* the gas-phase ligand exchange Pt(CH2CHCH2)2 + AlH3 → PtH(CH2CHCH2) + AlH2(CH2CHCH2): CCSD(T)//ωB97X-D3(BJ) (remark: not checked against measurements; a lower saddle may exist; its basis overbinds saddles with such heavy atoms, so the barrier is probably too low) enthalpy of the singlet transition state for step 1 of 2 relative to the separated reactants at 298 K -53.6 kJ/mol
* gas-phase ligand exchange W((CH3)3CN)2(N(CH3)2)2 + AlH3 → WH((CH3)3CN)2(N(CH3)2) + AlH2(N(CH3)2): ωB97M-V//ωB97X-D3(BJ) (ωB97X-V for some structures) (remark: not checked against measurements) enthalpy of the singlet transition state for step 2 of 2 relative to the separated reactants at 298 K -100.0 kJ/mol